| Crystal | Space group | Method | Result |
|---|---|---|---|
| Sc8Ru2Sn | Imm2 | r²SCAN | imaginary part of the interband dielectric function at 0.5 eV 52; imaginary part of the interband dielectric function at 0.75 eV 37; imaginary part of the interband dielectric function at 1 eV 25; imaginary part of the interband dielectric function at 1.25 eV 23; imaginary part of the interband dielectric function at 1.5 eV 20; imaginary part of the interband dielectric function at 2 eV 19 |
| Sn6SbSe3S2 | C2/m, No. 12 | r2SCAN+rVV10 | imaginary part of the interband dielectric function at 3 eV 18; imaginary part of the interband dielectric function at 5 eV 4.8 |
| BaZnAsO | P-3m1 | r²SCAN | imaginary part of the interband dielectric function at 3 eV 3.3; imaginary part of the interband dielectric function at 5 eV 9.1 |
| Nb2VSi2 | P4/mbm, No. 127 | r²SCAN | imaginary part of the interband dielectric function at 0.5 eV 70; imaginary part of the interband dielectric function at 0.75 eV 53; imaginary part of the interband dielectric function at 1 eV 45; imaginary part of the interband dielectric function at 1.25 eV 35; imaginary part of the interband dielectric function at 1.5 eV 30; imaginary part of the interband dielectric function at 2 eV 21 |
| SrAg7Al5 | Imm2, No. 44 | r²SCAN | imaginary part of the interband dielectric function at 3 eV 9.8; imaginary part of the interband dielectric function at 5 eV 4.4 |
| SrPtAl4 | Cmcm | r²SCAN | imaginary part of the interband dielectric function at 0.5 eV 57; imaginary part of the interband dielectric function at 0.75 eV 51; imaginary part of the interband dielectric function at 1 eV 40; imaginary part of the interband dielectric function at 1.25 eV 33; imaginary part of the interband dielectric function at 1.5 eV 27; imaginary part of the interband dielectric function at 2 eV 18 |
| La2Ag2Al3 | C2/m, No. 12 | r²SCAN | imaginary part of the interband dielectric function at 0.5 eV 67; imaginary part of the interband dielectric function at 0.75 eV 46; imaginary part of the interband dielectric function at 1 eV 39; imaginary part of the interband dielectric function at 1.25 eV 33; imaginary part of the interband dielectric function at 1.5 eV 26; imaginary part of the interband dielectric function at 2 eV 19 |
| Sc2MgCoC | P4/mmm, No. 123 | r²SCAN | imaginary part of the interband dielectric function at 0.5 eV 39; imaginary part of the interband dielectric function at 0.75 eV 50; imaginary part of the interband dielectric function at 1 eV 28; imaginary part of the interband dielectric function at 1.25 eV 21; imaginary part of the interband dielectric function at 1.5 eV 17; imaginary part of the interband dielectric function at 2 eV 17 |
| PdPt4Au | P4/mmm | r²SCAN | imaginary part of the interband dielectric function at 0.5 eV 144; imaginary part of the interband dielectric function at 0.75 eV 74; imaginary part of the interband dielectric function at 1 eV 52; imaginary part of the interband dielectric function at 1.25 eV 39; imaginary part of the interband dielectric function at 1.5 eV 30; imaginary part of the interband dielectric function at 2 eV 19 |
| ScHfCoRu | F-43m | r²SCAN | imaginary part of the interband dielectric function at 3 eV 17; imaginary part of the interband dielectric function at 5 eV 12 |
| LaUBe26 | F432, No. 209 | r²SCAN | imaginary part of the interband dielectric function at 0.5 eV 85; imaginary part of the interband dielectric function at 0.75 eV 39; imaginary part of the interband dielectric function at 1 eV 20; imaginary part of the interband dielectric function at 1.25 eV 18; imaginary part of the interband dielectric function at 1.5 eV 17; imaginary part of the interband dielectric function at 2 eV 16 |
| Ba2IrPdN | P4/mmm | r2SCAN+rVV10 | imaginary part of the interband dielectric function at 3 eV 8.2; imaginary part of the interband dielectric function at 5 eV 3.8 |
| Ca2RhCu | P2_1/m, No. 11 | r²SCAN | imaginary part of the interband dielectric function at 0.5 eV 54; imaginary part of the interband dielectric function at 0.75 eV 32; imaginary part of the interband dielectric function at 1 eV 26; imaginary part of the interband dielectric function at 1.25 eV 22; imaginary part of the interband dielectric function at 1.5 eV 18; imaginary part of the interband dielectric function at 2 eV 13 |
| Sc2Ni6Si | P-3m1, No. 164 | r²SCAN | imaginary part of the interband dielectric function at 0.5 eV 105; imaginary part of the interband dielectric function at 0.75 eV 49; imaginary part of the interband dielectric function at 1 eV 39; imaginary part of the interband dielectric function at 1.25 eV 33; imaginary part of the interband dielectric function at 1.5 eV 31; imaginary part of the interband dielectric function at 2 eV 23 |
| Pt2HfGe | Cmcm, No. 63 | r²SCAN | imaginary part of the interband dielectric function at 3 eV 16; imaginary part of the interband dielectric function at 5 eV 10 |
| Sr2MgGa4Sn3 | P-4m2 | r²SCAN | imaginary part of the interband dielectric function at 0.5 eV 53; imaginary part of the interband dielectric function at 0.75 eV 37; imaginary part of the interband dielectric function at 1 eV 28; imaginary part of the interband dielectric function at 1.25 eV 29; imaginary part of the interband dielectric function at 1.5 eV 27; imaginary part of the interband dielectric function at 2 eV 23 |